DFT results

B2GP-PLYP-D3(BJ)//ωB97X-D3(BJ) run on the gas-phase dissociation ZrCl4(C2H4) → ZrCl3(C2H4) + Cl (remark: not checked against measurements) finished: 0 K bond dissociation energy = 4.06 eV
ωB97M-V//ωB97X-D3(BJ) run on gas-phase dissociation SiH3(OSiMe3) → SiH2(OSiMe3) + H (remark: not checked against measurements) finished: 0 K bond dissociation energy = 3.96 eV
B2GP-PLYP-D3(BJ)//ωB97X-D3(BJ) run on reaction InBr2(g) → InBr(g) + Br(g) (remark: not checked against measurements) finished: 0 K bond dissociation energy = 1.39 eV
r2SCAN-D4//ωB97X-D3(BJ) run on the gas-phase dissociation WO2 → WO + O (remark: not checked against measurements; a ground state's spin is unsure) finished: 0 K bond dissociation energy = 7.32 eV
CCSD(T)//ωB97X-D3(BJ) run on the gas-phase dissociation SnCl2I → SnCl2 + I (remark: not checked against measurements) finished: 0 K bond dissociation energy = 0.68 eV
PBE0-D3(BJ)//ωB97X-D3(BJ) run on reaction NbOCl2(g) → NbCl2(g) + O(g) (remark: not checked against measurements) finished: 0 K bond dissociation energy = 7.11 eV
r2SCAN-D4//ωB97X-D3(BJ) run on the gas-phase dissociation P(SH)3 → P(SH)2 + SH (remark: not checked against measurements) finished: 0 K bond dissociation energy = 2.47 eV
PBE0-D3(BJ)//ωB97X-D3(BJ) run on gas-phase dissociation IrCp(CO)(CNMe) → IrCp(CO) + CNMe, CNMe: methyl isocyanide (remark: not checked against measurements; a ground state's spin is unsure) finished: 0 K bond dissociation energy = 3.12 eV
r2SCAN-D4//ωB97X-D3(BJ) run on the gas-phase dissociation HfCl(OMe)2 → Hf(OMe)2 + Cl (remark: not checked against measurements) finished: 0 K bond dissociation energy = 5.62 eV
PBE0-D3(BJ)//ωB97X-D3(BJ) run on gas-phase dissociation CoMe(CO)4 → CoMe(CO)3 + CO (remark: not checked against measurements; a ground state's spin is unsure) finished: 0 K bond dissociation energy = 1.25 eV
PBE0-D3(BJ)//ωB97X-D3(BJ) run on reaction SiF3(NH3)(g) → SiF2(NH3)(g) + F(g) (remark: not checked against measurements) finished: 0 K bond dissociation energy = 4.27 eV
PBE0-D3(BJ)//ωB97X-D3(BJ) run on reaction RuBr2(CO)2(g) → RuBr2(CO)(g) + CO(g) (remark: not checked against measurements) finished: 0 K bond dissociation energy = 1.77 eV
ωB97M-V//ωB97X-D3(BJ) run on reaction PFBr2(g) → PBr2(g) + F(g) (remark: not checked against measurements) finished: 0 K bond dissociation energy = 4.95 eV
PBE0-D3(BJ)//ωB97X-D3(BJ) run on the gas-phase dissociation TaCl4(acac) → TaCl3(acac) + Cl, acac: acetylacetonato (remark: not checked against measurements) finished: 0 K bond dissociation energy = 3.64 eV
B2GP-PLYP-D3(BJ)//ωB97X-D3(BJ) run on gas-phase dissociation TiCl4(NCMe) → TiCl4 + MeCN, NCMe: acetonitrile (remark: not checked against measurements) finished: 0 K bond dissociation energy = 0.42 eV
PBE0-D3(BJ)//ωB97X-D3(BJ) run on the gas-phase dissociation ScF → Sc + F (remark: not checked against measurements) finished: 0 K bond dissociation energy = 6.15 eV
r2SCAN-D4//ωB97X-D3(BJ) run on reaction HfOF(g) → HfO(g) + F(g) (remark: not checked against measurements) finished: 0 K bond dissociation energy = 6.33 eV
ωB97M-V//ωB97X-D3(BJ) run on the gas-phase dissociation BCl2(PH3) → BCl2 + PH3 (remark: not checked against measurements) finished: 0 K bond dissociation energy = 0.84 eV
ωB97M-V//ωB97X-D3(BJ) run on reaction ZrH2Cl2(g) → ZrH2Cl(g) + Cl(g) (remark: not checked against measurements; a structure keeps a stray imaginary mode) finished: 0 K bond dissociation energy = 5.19 eV
B2GP-PLYP-D3(BJ)//ωB97X-D3(BJ) run on gas-phase dissociation SnCl3(OSiMe3) → SnCl3 + OSiMe3 (remark: not checked against measurements) finished: 0 K bond dissociation energy = 3.99 eV
ωB97M-V//ωB97X-D3(BJ) run on gas-phase dissociation ZnH(OMe) → Zn(OMe) + H (remark: not checked against measurements) finished: 0 K bond dissociation energy = 3.48 eV
B2GP-PLYP-D3(BJ)//ωB97X-D3(BJ) run on reaction GeCl2(NH3)(g) → GeCl(NH3)(g) + Cl(g) (remark: not checked against measurements) finished: 0 K bond dissociation energy = 4.13 eV
B2GP-PLYP-D3(BJ)//ωB97X-D3(BJ) run on the gas-phase dissociation 4-ClC6H4NH2 → C6H4Cl (SMILES Clc1cc[c]cc1) + NH2, parent molecule: 4-chloroaniline (remark: not checked against measurements) finished: 0 K bond dissociation energy = 4.45 eV
PBE0-D3(BJ)//ωB97X-D3(BJ) run on reaction CH2CN(g) → CH2C(g) + N(g), parent molecule: cyanomethyl radical (remark: not checked against measurements) finished: 0 K bond dissociation energy = 6.70 eV
ωB97M-V//ωB97X-D3(BJ) run on reaction MnBr(CO)(g) → Mn(CO)(g) + Br(g) (remark: not checked against measurements; a ligand is only loosely held, with no true bond) finished: 0 K bond dissociation energy = 3.27 eV
CCSD(T)//ωB97X-D3(BJ) run on reaction RuI(CO)3(g) → RuI(CO)2(g) + CO(g) (remark: not checked against measurements) finished: 0 K bond dissociation energy = 1.29 eV
r2SCAN-D4//ωB97X-D3(BJ) run on reaction GeCl2(PH3)(g) → GeCl(PH3)(g) + Cl(g) (remark: not checked against measurements) finished: 0 K bond dissociation energy = 3.87 eV
r2SCAN-D4//ωB97X-D3(BJ) run on gas-phase dissociation Ru(allyl)I(CO)3 → Ru(allyl)I(CO)2 + CO (remark: not checked against measurements) finished: 0 K bond dissociation energy = 1.50 eV
ωB97M-V//ωB97X-D3(BJ) run on gas-phase dissociation AsH2Ph → AsHPh + H (remark: not checked against measurements) finished: 0 K bond dissociation energy = 2.94 eV
B2GP-PLYP-D3(BJ)//ωB97X-D3(BJ) run on the gas-phase dissociation TeMe(CF3) → TeMe + CF3 (remark: not checked against measurements) finished: 0 K bond dissociation energy = 2.16 eV
r2SCAN-D4//ωB97X-D3(BJ) run on gas-phase dissociation SiMe(OMe)3 → SiMe(OMe)2 + OCH3 (remark: not checked against measurements) finished: 0 K bond dissociation energy = 4.90 eV
ωB97M-V//ωB97X-D3(BJ) run on gas-phase dissociation BMe2(CH2tBu) → BMe2 + CH2tBu (remark: not checked against measurements) finished: 0 K bond dissociation energy = 4.32 eV